Simulation summary

ScBa₂O₃F (P4/nmm) / r2SCAN / formation energy relative to the convex hull 0.0 meV per atom / cohesive energy 6.05 eV per atom / crystal density 5.48 g/cm^3